Calculated properties

| Formula | Symmetry | Case | Theory | Remark | Result |
|---|---|---|---|---|---|
| LaYCu4O8 | I-4 | - | DFT (r2SCAN) | - | D(E) averaged from about 0.4 eV below to about 0.4 eV above E_F 0.228 states/eV per atom; near-E_F spin polarization 81.98 %; largest on-site spin moment 0.323 Bohr magnetons; mixing energy relative to LaCu₂O₄ and YCu₂O₄ in the I41/a structure 3.336 meV atom⁻¹ |
| trigonal GaTeSiAs | No. 156 | free-standing 2D crystal, 3 monolayers | r2SCAN+D3(BJ) | doubtful | valence band maximum below the vacuum level 5.4 eV |
| Cu2Ti3CrS8 | R-3m | N substituting for S (next to 1 Cu and 3 Ti), 1 in 16 | hybrid DFT (HSE06) | not the ground state | D(E) averaged from about 0.4 eV below to about 0.4 eV above E_F 0.119 states/eV per atom; largest on-site spin moment 2.911 Bohr magnetons |
| trigonal LiLuTe₂(11-20) surface | No. 164 | 6.3 Å thin film | DFT (r2SCAN) | - | specific surface energy 0.7 J/m² |
| monoclinic Cs₂PbZn₂S₄(010) surface | No. 12 | 8.1 Å thin film | DFT (PBEsol) | - | specific surface energy 0.3 J/m² |
| tetragonal Ir₈Co(100) surface | No. 139 | 16.1 Å thin film | DFT (r2SCAN) | - | D(E) averaged from about 0.2 eV below to about 0.2 eV above E_F 1.099 states/eV per atom; near-E_F spin polarization 1.29 %; largest on-site spin moment 2.036 Bohr magnetons |
| monoclinic Hf₃Ti₂NbO₁₀ | No. 8 | neutral hafnium vacancy (V_Hf) (site 1 of 3), 48-atom host supercell, chemical potentials taken from the elemental phases | vdW-DF2 | doubtful: it includes the strain energy of another functional's geometry | formation enthalpy 2.5 eV |
| pyrite-type GeN2 | Pa-3 | Au substituting for Ge, 1 in 8 | hybrid DFT (HSE06) | doubtful: the run may have ended in a false, metastable or unconverged electronic or spin state | calculated largest energy gap near the Fermi level 1.432 eV; calculated E_LUMO − E_HOMO 0.000 eV; net spin magnetisation per cell 0.250 Bohr magnetons; largest on-site spin moment 0.103 Bohr magnetons |
| hexagonal Ga₃Bi | No. 194 | - | OFR2 | doubtful | D(E) averaged from about 0.2 eV below to about 0.2 eV above E_F 0.367 states/eV per atom |
| trigonal TaMo₄CN₄ | No. 156 | phosphorus substitutional on carbon (P_C), 1 out of 4 | hybrid DFT (HSE06) | - | substitutional energy 1.1 eV |
| cubic Mn₂CoAl | No. 216 | lithium substitutional on cobalt (Li_Co), 1 out of 8 | PET-OMat-S (machine-learned potential) | - | substitutional energy 1.1 eV |
| Zr₃S₅Te | - | phosphorus substitutional on sulfur (P_S) (site 1 of 2) in a sheet, 1 out of 20 | hybrid DFT (HSE06) | - | calculated largest energy gap near the Fermi level 1.304 eV; calculated E_LUMO − E_HOMO 0.000 eV |
| trigonal InAl₂P₃ | No. 156 | neutral phosphorus vacancy (V_P) (site 4 of 6), 48-atom supercell | DSH | - | calculated largest energy gap near the Fermi level 0.331 eV; calculated E_LUMO − E_HOMO 0.000 eV |
| hexagonal TlCoCl₃ | No. 194 | - | DFT (PBEsol) | - | volume 23 Å³/atom |
| Ru5RhPt2 | P3m1 | - | DFT (PBEsol) | - | stiffness matrix element C33 536.1 GPa; stiffness matrix element C44 72.12 GPa; ν_H 0.331; isotropic aggregate V_P 5.657 km s⁻¹; polycrystalline transverse sound velocity 2.843 km s⁻¹; θ_D^el 395.6 K |
| orthorhombic ordered Ir₂Si₀.₅Ge₀.₅ | No. 31 | - | r2SCAN+SOC | doubtful: it includes the strain energy of another functional's geometry | ΔH_f -0.3 eV atom⁻¹ |